First-principles data

At the HSE06 on r²SCAN geometries level, a Ga atom (bonded to 5 O; to 4 O without the defect; 3.85 Å from the defect) at an O vacancy holding one H (charge +1; as H on metal; the missing O was bonded to 3 Ga; nearest metals Ga at 1.7 Å, Ga at 1.9 Å, Ga at 2.2 Å, In at 3.2 Å and Ga at 3.7 Å) in a-In-Ga-O (cation ratio In:Ga = 1:2) (remark: such values missed their lab check; a learned potential made the glass; includes a lasting rearrangement of the glass) shows a ⁷¹Ga QCC (C_Q) of -15.5 MHz.
According to DD-r²SCAN, a Se dopant on an O site (Se_O) in m-zirconia (O site with Zr coordination number 3 and average bond distance 2.09 Å, supercell moment 1 μB for charge +1, 0 μB for charge 0) (remark: it has rearranged away from the named sites; one charge is never the lowest (negative U); the host also self-traps holes; such values missed their lab check) has a vertical optical emission energy, defect to valence band, charge 0 before capture of 1.33 eV and a vertical excitation energy from the VBM to the defect level, initial charge state +1 of 3.60 eV.
At the r²SCAN+rVV10 level, SiH(NMe2)3 adsorbed on amorphous HfO2 with 6.7 F per nm² (coverage 0.84 × 10¹⁴ cm⁻², molecular state) (remark: one small patch, and a learned potential made the glass; the surface is metastable, as it has a lower form) shows a net Bader charge of the adsorbate of 0.18 e and a vacuum-level change caused by the adsorbate of -1.25 eV.
According to HSE06-D3(BJ) on r²SCAN+rVV10 geometries, a bilayer of SnSSe (Se-Sn-S from the bottom) on SnS2 in AbC BaC stacking (sites lettered from the bottom, anions in capitals, strained to a common lattice) (remark: not checked against measurements; sensitive to the layer spacing, which this method didn't relax) has a ΔE vs. AbC AcB stacking of 2.53 meV per unit cell.
According to DFT-r2SCAN, an O atom (bonded to 1 In and 3 Zn; 2.75 Å from the defect) at an O vacancy holding two H (charge +2; as one H on metal and a hydroxyl; the missing O was bonded to 3 In and 1 Zn; nearest metals Zn at 1.7 Å, In at 2.0 Å, In at 2.6 Å, In at 3.0 Å and In at 3.6 Å) in a-In-Zn-O (cation ratio In:Zn = 1:3) (remark: not checked against measurements; a learned potential made the glass; without the cell's charged background, about 0.2 eV higher per unit of positive charge; with the core hole its sign may differ) has an O 1s BE shift (initial state only) vs. mean O BE of the defect-free film of -0.36 eV and an initial-state ΔBE(O 1s) vs. the same atom without the defect of -0.16 eV.
According to r²SCAN on r²SCAN+rVV10 geometries, the reaction Ge-O + NH3 → Ge-NH2 + H-O of one molecule with one Ge-O bond in glassy GeO2 (representative 1.76 Å Ge–O bond, attacked Ge with Ge–O distances 1.76, 1.76, 1.76, 1.77 Å, leaving O bonded to 2 Ge at 126° to the bond) (remark: barely checked against measurements; a learned potential made the glass; other bonds change too; probably about 0.2 eV too low, to judge by coupled cluster on molecules; the highest of 2 saddles; includes the molecule's move from another atom, where it may react more easily; a higher saddle may lie on the way) has an activation barrier ΔE‡ referenced to the molecule's most stable precursor state at the bond of 1.95 eV.
At the LAK on r²SCAN geometries level, a Zn atom (bonded to 5 O; to 4 O without the defect; 2.50 Å from the defect) at interstitial H (charge -1; as a hydroxyl; nearest metals Ga at 2.2 Å, Zn at 2.5 Å, Ga at 2.5 Å, Ga at 2.7 Å and Ga at 3.1 Å) in a-Ga-Zn-O (cation ratio Ga:Zn = 5:1) (remark: such values missed their lab check; a learned potential made the glass; metals trap two of the electrons; includes a lasting rearrangement of the glass) shows a ⁶⁷Zn quadrupolar coupling constant C_Q of 22.5 MHz.
According to DFT-HSE06, a Co dopant on a Sc site (Co_Sc) in bixbyite scandium oxide (at the 8a Wyckoff position, CN = 6 (O), d_avg = 2.12 Å, Δμ_i = 0 for all exchanged species, referenced to the pure elements) (remark: a hybrid suits this metal reservoir poorly; not checked against measurements) has a defect formation energy with E_F halfway between the VBM and CBM of 5.91 eV, a most stable charge state with the Fermi level at midgap of -1 e, a defect formation energy ΔH_D,q (q = +4, E_F = E_V) of 5.22 eV, a defect formation energy ΔH_D,q (q = +3, E_F = E_V) of 5.33 eV, a defect formation energy ΔH_D,q (q = +1, E_F = E_V) of 5.58 eV and a defect formation energy ΔH_D,q (q = 0, E_F = E_V) of 6.63 eV.